Computed values

Formula  Space group  Case  Method  Remark  Result
wurtzite GaN alloyed with Mg and Mo at 12.5% and 4.17% of the cation sites, respectively  -  zero stress, one Ga$_{40}$Mg$_{6}$Mo$_{2}$N$_{48}$ special quasirandom structure (SQS), single-domain  r2SCAN meta-GGA  not checked against measurements  elastic constant C11 317 GPa; elastic constant C12 125 GPa; elastic constant C13 94 GPa; elastic constant C33 322 GPa; elastic constant C44 86 GPa
clean Ge(111)-2×2 with adatoms  -  reaction PH3(g) → PH2* + H* (dissociative adsorption; PH2 goes to the Ge rest atom and H to the Ge adatom) at an adatom and the nearest rest atom (bare Ge and bare Ge), 1.66 nm² cell  r2SCAN+rVV10  -  length of the new P-Ge bond in the product 2.34 Å; length of the new H-Ge bond in the product 1.55 Å
Hf(OMe)4 adsorbed on bare β-Mo2N(001)  -  adsorbed without dissociation, 0.69/nm²  r2SCAN+rVV10  the surface is metastable, as it has a lower form  deformation energy of the surface 0.51 eV; deformation energy of the adsorbate 2.96 eV; interaction energy of the deformed adsorbate and surface -7.76 eV; nonlocal dispersion term of the adsorption energy -1.08 eV
pristine NiAl (110) facet  -  C atom (in C2H6In; bonded to 3 H and In; one of 2 alike) of reacted InMe3 (split into C2H6In (on Al and Ni) and CH3 (on Al and Ni)), surface concentration Γ = 1.08 nm⁻²  RPBE ΔSCF on r2SCAN+rVV10 geometries  its lab check passed, but had no case like this; other products may be lower  core-level C 1s binding energy (from the Fermi level, calibrated to one measured line) 283.23 eV
a-InGaO (In:Ga = 1:2)  -  O atom (of a hydroxyl; neighbours Ga at 1.89 Å (which has 4 O), Ga at 2.00 Å (5 O); H at 0.973 Å; 0.97 Å from the defect) at an O vacancy holding two H (charge +2; as one H on metal and a hydroxyl; the missing O was bonded to 4 Ga; nearest metals Ga at 1.8 Å, Ga at 2.0 Å, Ga at 2.2 Å, Ga at 2.2 Å and Ga at 3.3 Å)  LAK ΔSCF on r2SCAN geometries  a learned potential made the glass; without the cell's charged background, about 0.2 eV higher per unit of positive charge  core-level O 1s binding-energy shift (relative to its element's mean in the defect-free film) 2.08 eV
aqueous-phase oxidation of the Ge-H bond in the GeH(GeH$_{3}$)$_{2}$-H cluster model of Ge by the HO$_{2}$⁻ anion  -  concerted oxidation with 4 additional explicit waters, etchant concentration 1 mol L⁻¹  ωB97M-V/SMD//B3LYP-D4  this method missed its lab check; B3LYP-D4 and ωB97M-V disagree, so the saddle may be misplaced; probably too high, as this functional overestimates saddles with a long O-O bond; ωB97M-V's barriers for Ge and SiGe are far above those from measured etch rates  Gibbs energy barrier at 25 °C (largest rise from the reactants or any minimum reached first) 131.1 kJ/mol; log10 of the Eyring rate per bond in s⁻¹ (25 °C, 1 mol/L of etchant) -10.2; log10 of the second-order Eyring rate constant per bond in L mol⁻¹ s⁻¹ (25 °C, dilute limit) -10.2
thermal ALD of Ru on Ru(0001) from Ru(cymene)(chd), then O3, then H2  -  doses: 10 Pa for 2 s then 100 Pa for 10 s then 100 Pa for 10 s, with 5 s purges, chd: 1,3-cyclohexadiene, cymene: p-cymene  a mean-field microkinetic model on rev-vdW-DF2 (worse than guessing on published processes)  this model missed its lab check; the model has no sink for the precursor's carbon, so any that stays limits growth; no sign that the precursor is stable; rests on which adsorbates are assumed to crowd each other; the precursor may go on decomposing, so the real window may end far lower; the film may be impure  highest temperature of the ALD window (scanned from 50 to 400 °C) 400 °C
gas-phase reaction N2H4 → 2 NH2  -  -  a collision-limit estimate on r2SCAN-D4//PBE0-D3(BJ) with Lindemann falloff  not checked against measurements  log10 of an upper bound on the rate constant in s⁻¹ (300 °C, in 100 Pa of N2) -9.0
disordered RuO2 layer on Ru(0001), with 3.8 OH per nm² (a model of ruthenium's native oxide)  -  reaction O-H* + SiMe3(NMe2) → O-SiMe3* + HNMe2 (SiMe3(NMe2) = (dimethylamino)trimethylsilane), 1.57 nm² cell  rev-vdW-DF2//r2SCAN+rVV10  r2SCAN+rVV10 missed its lab check on barriers; a structure isn't fully relaxed; includes a change of the surface's moments; includes a rearrangement of the surface; its electronic state is in doubt; one patch of a glass that a learned potential made; other bonds change too  activation barrier (from the adsorbed state) 0.86 eV
near-interface O vacancy in SiO$_{2}$/4H-SiC(11$\bar{2}$0)  -  site in the amorphous SiO$_{2}$ film, 4.9 Å off interface 1, CN = 2 (Si)  HISS  one site in one model; a metastable level in HSE06; not converged with the cell's size; the same calculation in HSE06 missed its lab check  transition level above valence band of 4H-SiC (+2/+1) 2.47 eV
gas-phase reaction WF6(NHMe2) → WF6 + HNMe2  -  -  a collision-limit estimate on PBE0-D3(BJ)  not checked against measurements; at the collision or kT/h limit  log10 of an upper bound on the high-pressure rate constant in s⁻¹ (300 °C) 13.1
gas-phase dissociation ZrCl3(SMe) → ZrCl2(SMe) + Cl  -  -  PBE0-D3(BJ)//ωB97X-D3(BJ)  not checked against measurements  bond dissociation energy at 0 K 4.96 eV
diamond cubic Si  Fd-3m  Mn on Si's site, charge -1, spin 2, about Cs symmetry, nucleus: Si with 4 Si at 2.33 to 2.36 Å, 3.94 Å from the atom with the most spin  PBEsol on HSE06 geometries  may be spin-contaminated; the isotropic part lacks core polarization  isotropic ²⁹Si hyperfine coupling a -6.04 MHz; axial ²⁹Si hyperfine coupling b (A∥ = a + 2b) -0.66 MHz
bare Mo(110)  -  Cl atom (bonded to 3 Mo of the surface) of reacted HCl (split into Cl (on Mo) and H (on Mo)), coverage 0.89 per nm²  r2SCAN ΔSCF on r2SCAN+rVV10 geometries  not checked against measurements; other products may be lower  core-level Cl 2p3/2 binding-energy shift (relative to Cl bonded to H in gaseous HCl, after adding the adsorbate-free surface's work function) -3.38 eV; initial-state part of the Cl 2p3/2 shift (relative to Cl bonded to H in gaseous HCl, after adding the adsorbate-free surface's work function) 0.97 eV; final-state (screening) part of the Cl 2p3/2 shift (relative to Cl bonded to H in gaseous HCl, after adding the adsorbate-free surface's work function) -4.35 eV
a-InGaO (In:Ga = 3:1)  -  In atom (bonded to 5 O; to 6 O without the defect; 2.52 Å from the defect) at an O vacancy holding one H (charge +1; as H on metal; the missing O was bonded to 3 In and 1 Ga; nearest metals Ga at 1.7 Å, In at 2.2 Å, In at 2.5 Å, Ga at 3.3 Å and In at 3.4 Å)  HSE06 on r2SCAN geometries  such values missed their lab check, which had only other elements; a learned potential made the glass  quadrupole coupling C_Q of ¹¹⁵In 137 MHz
Mg–Hg pair (neutral atoms, isolated)  -  lowest electronic state found, head-on collision, vs. center-of-mass energy  scalar-relativistic MP2  not checked against measurements  distance of closest approach (at 1 eV) 2.313 Å; distance of closest approach (at 3 eV) 2.006 Å; distance of closest approach (at 10 eV) 1.658 Å; distance of closest approach (at 30 eV) 1.355 Å; distance of closest approach (at 100 eV) 1.057 Å; distance of closest approach (at 300 eV) 0.801 Å